Computed values

[RPBE on r2SCAN geometries] Mo in #229, lanthanum on a molybdenum site at a coherent twin boundary (CTB) on (112) (remark: not checked against measurements): segregation energy at the site closest to the fault plane (negative = bound) = -0.272 eV, E_seg at the most stable site near the fault, negative for binding = -0.523 eV
[r2SCAN] O interstitial in amorphous Ga-Zn-O (Ga:Zn = 2:1), at a site where it rests at charge 0 as a peroxide ion, with O bonded to Ga at 1.92 Å, Zn at 1.96 Å, and O bonded to Ga at 1.87 Å (remark: a learned potential made the glass; not checked against measurements, and a related check on crystals missed; one site in one model; the holes would rather be in the valence band): (0/2-) transition level above the valence band = -0.07 eV
[TASK] YRh2Si2 in #139 (remark: not checked against measurements): G/A (ballistic) across (001) = 0.584 ×10¹⁵ S/m², G/A (ballistic) across (100) = 0.448 ×10¹⁵ S/m², G/A (ballistic) across (110) = 0.436 ×10¹⁵ S/m², G/A (ballistic) across (101) = 0.464 ×10¹⁵ S/m², G/A (ballistic) across (111) = 0.456 ×10¹⁵ S/m², orientation-averaged ballistic conductance per unit area = 0.496 ×10¹⁵ S/m²
[r2SCAN+rVV10] polar o-ZrO2 co-doped on the cation sublattice with Al (12.5%) and Ta (12.5%), stress-free, one quasi-random Zr24Al4Ta4O64 cell: mass density ρ = 6.313 g/cm3, effective polar optical phonon frequency = 293 cm-1